Computed values

Crystal, Space group, Case, Functional, Strain normal to the (001) plane [%]
LiBiS2, No. 123, +0.75% biaxial strain parallel to (001), GGA-PBE, -0.182
ZrTaC2, No. 123, -1.6% biaxial strain parallel to (001), GGA-PBE, 0.651
In3AsSb2, No. 119, +2.25% biaxial strain parallel to (001), GGA-PBEsol, -2.595
InGaN2, P-4m2, -0.5% biaxial strain in the (001) plane, GGA-PBEsol, 0.589
Fe3CoTe4, P-4m2, +1.5% biaxial strain in the (001) plane, rev-vdW-DF2, -1.232
TiNbCu3, No. 107, +1.5% biaxial strain parallel to (001), GGA-PBEsol, -1.945
CuVOTe, No. 129, -0.5% biaxial strain parallel to (001), GGA-PBEsol, 0.344
ordered Sc0.25In0.25Al0.5N, No. 82, +2% biaxial strain parallel to (001), GGA-PBE, -2.864
Ti7Cu3Al4, P4mm, -1% biaxial strain in the (001) plane, GGA-PBE, 1.159
Cu6TaVSe8, No. 115, +1% biaxial strain parallel to (001), GGA-PBEsol, -0.425
La2CoCuSb4, No. 115, -1.5% biaxial strain parallel to (001), GGA-PBEsol, 1.953
NaYBi, I4/mmm, -4.5% biaxial strain in the (001) plane, GGA-PBE, 1.845
Co4FePt3, No. 139, +3% biaxial strain parallel to (001), GGA-PBEsol, -3.646
ordered Ba0.5Sr0.5NbO3, No. 123, -1.5% biaxial strain parallel to (001), GGA-PBEsol, 1.026
Pb3SnSTe3, No. 123, +1% biaxial strain parallel to (001), GGA-PBEsol, -0.089
Bi2Pd, I4/mmm, -2.4% biaxial strain in the (001) plane, PBE+D3(BJ), 3.099
NiCu4Zn5, No. 123, -0.8% biaxial strain parallel to (001), GGA-PBE, 1.521
double perovskite Sr2MgWO6, No. 87, +2% biaxial strain parallel to (001), GGA-PBE, -1.408
TiTaRu2, No. 123, -0.5% biaxial strain parallel to (001), r²SCAN, 0.694
GeSc2Te4, No. 119, +2.4% biaxial strain parallel to (001), GGA-PBEsol, -0.475
BaSrRuO4, No. 107, -1.5% biaxial strain parallel to (001), GGA-PBEsol, 1.017
RuIr, No. 123, +1.5% biaxial strain parallel to (001), GGA-PBEsol, -1.186
FePdCo2, I4/mmm, +1.2% biaxial strain in the (001) plane, r²SCAN, -1.474
ordered Hf0.75Zr0.25O2, No. 115, -3% biaxial strain parallel to (001), GGA-PBE, 1.555